Simulation summary

[DFT-PBEsol] CrNbSeS₃, two-dimensional structure (remark: doubtful: the cell and its end members may not have kept one structure): alloy formation energy referenced to the corresponding CrNbSe₄ and CrNbS₄ sheets = -2.503 meV per atom